DFT results

r2SCAN on r2SCAN+rVV10 geometries run on clean m-HfO2(-111), surface O atom (bonded to 2 Hf, and to Si of the adsorbate; 0.1 Å above the adsorbate-free surface's top heavy atom) beside reacted SiBr4 (split into Br3Si (on Hf and O) and Br (on Hf)), surface concentration Γ = 0.76 nm⁻² (remark: other products may be lower) finished: ground-state Bader charge of O = -1.51 e, Bader atomic charge q(O) in the core-hole final state, hole charge counted = -0.89 e